Calculated properties

At the r2SCAN+rVV10 level, the (110) surface of Sn2OF2 (C2/m) (ending in F over Sn, from the bulk band edges) shows an ionization potential of 5.43 eV.

According to HSE06, a (02-3) slab of triclinic Ge7Si25 (P1) (Ge2Si14-terminated, with Ge5Si11 beneath, from the bulk band edges) has an ionization potential of 5.22 eV.

According to r2SCAN+U, a (101) slab of tetragonal La2MoO5 (I4/m) (O-terminated, with La beneath, from the bulk band edges) has an ionization potential of 4.17 eV.

According to HSE06, a (001) slab of tetragonal AgAl2CuS4 (I-42m) (terminated by Cu (out of AgCu), with 2 S beneath, from the bulk band edges) has an ionization potential of 5.65 eV.

According to HSE06, a (001) slab of triclinic CuO14S2Te2Y2 (P-1) (Y-terminated, with O beneath, from the bulk band edges) has an ionization potential of 8.17 eV.

At the r2SCAN level, the (100) surface of half-Heusler ScPdSb (F-43m) (ending in Pd over ScSb, from the bulk band edges) shows an ionization potential of 3.72 eV.

At the r2SCAN+U+rVV10 level, a (01-15) slab of rhombohedral chromic bromide (CrBr3) (R-3) (Br-terminated, with Br beneath, from the bulk band edges) shows an ionization potential of 7.10 eV.

At the r2SCAN level, the (100) surface of Mg2Zn3SeS4 (I-4m2) (ending in Mg2Zn3SeS4 over Mg2Zn3SeS4, from the bulk band edges) shows an ionization potential of 6.45 eV.

At the HSE06 level, the (11-23) surface of HoAl3(BO3)4 (R32) (ending in half a plane of O over Al (out of Al2BO), B, 2 O (out of 3 O), half a plane of O, O, half a plane of B, Al, 2 O, 2 O, Al2B (out of Al2BO) and B, from the bulk band edges) (remark: 4f levels left out) shows an ionization potential of 8.65 eV.

According to HSE06, a (11-1) slab of monoclinic Rb4P2S6·6H2O (P21/c) (terminated by 4 H (out of RbS2H4), with O, O (out of RbO), Rb, Rb (out of RbO), RbS2 (out of RbS2H4) and H beneath, from the bulk band edges) has an ionization potential of 4.84 eV.

According to r2SCAN+rVV10, the (101) surface of AgMg2AlTe4 (I-42m) (ending in half a plane of Ag over Te, from the bulk band edges) has an ionization potential of 5.66 eV.

At the HSE06 level, a (10-10) slab of hexagonal BaGaGdO7Zn3 (P63mc) (terminated by a half layer of O, with BaGdZn beneath, from the bulk band edges) shows an ionization potential of 6.28 eV.